Ag5 Al3 Zn3 (R3m) / r²SCAN / net spin moment 0.00 μ_B/atom
B1 CaO / r²SCAN / net spin moment 0.00 μ_B/atom
Eu1 Mg1 O8 Si2 Sr2 (P2/c) / r²SCAN (remark: the magnetic order is undecided) / net spin moment 0.50 μ_B/atom
Al4 O9 Rh2 (P6322) / HSE / net spin moment 0.00 μ_B/atom
Ge1 O6 W2 (P42/mnm) / r2SCAN+U / net spin moment 0.00 μ_B/atom
N4 Th3 (I-43d) / r²SCAN / net spin moment 0.00 μ_B/atom
Ba1 Co2 Mn2 O8 (C2/m) / r2SCAN+U / net spin moment 0.00 μ_B/atom
YPtSi3 (I4mm) / r²SCAN / net spin moment 0.00 μ_B/atom
F3 N1 (Pnma) / HSE06+D3 / net spin moment 0.00 μ_B/atom
B2 Be1 O4 (I-42d) / r²SCAN / net spin moment 0.00 μ_B/atom
K (P63/mmc) / r²SCAN / net spin moment 0.00 μ_B/atom
Ba6 Ni5 O15 (R32) / r2SCAN+U (remark: the magnetic order is undecided) / net spin moment 0.08 μ_B/atom
N1 Ti2 Zn1 (P63/mmc) / r²SCAN / net spin moment 0.00 μ_B/atom
Al2 As1 Bi3 Ga1 In1 (Pmm2) / r²SCAN / net spin moment 0.00 μ_B/atom
H2 N5 Ta1 Zr5 (R3m) / r²SCAN / net spin moment 0.00 μ_B/atom
La2(SeO3)3 (Pnma) / r²SCAN / net spin moment 0.00 μ_B/atom
Cd1 O6 Sn2 Sr1 (R-3) / HSE / net spin moment 0.00 μ_B/atom
Re2RuB (Cmcm) / r²SCAN / net spin moment 0.00 μ_B/atom
Al1 As3 Hf1 O12 Tl2 (P213) / r²SCAN / net spin moment 0.00 μ_B/atom
Co1 Fe4 Ni1 (P-3m1) / r²SCAN / net spin moment 2.33 μ_B/atom
Cr1 Ga2 V1 (I4/mmm) / GGA-PBEsol / net spin moment 0.00 μ_B/atom
Ba1 Ge2 (P-3m1) / r²SCAN / net spin moment 0.00 μ_B/atom
langbeinite K2Ni2(SO4)3 / r2SCAN+U (remark: the magnetic order is undecided) / net spin moment 0.00 μ_B/atom
As1 O2 (Pnma) / r2SCAN+rVV10 / net spin moment 0.00 μ_B/atom
Mg2 S3 Zn1 (Imm2) / r²SCAN / net spin moment 0.00 μ_B/atom
F2 O23 Si10 Zn4 (P1) / r²SCAN / net spin moment 0.00 μ_B/atom
Y4As3Se (Pm-3m) / r²SCAN / net spin moment 0.00 μ_B/atom
In1 Se2 Tl1 (R-3m) / r²SCAN / net spin moment 0.00 μ_B/atom
Au2 Ge1 Li1 (Fm-3m) / r²SCAN / net spin moment 0.00 μ_B/atom
Ca1 O8 Sn3 Zn1 (P63mc) / r²SCAN / net spin moment 0.00 μ_B/atom
Ba2 Nd7 P6 (R-3m) / GGA-PBEsol (remark: 4f moments left out) / net spin moment 0.00 μ_B/atom
F6 Li3 U1 (C2/m) / r2SCAN+U (remark: the magnetic order is undecided) / net spin moment 0.30 μ_B/atom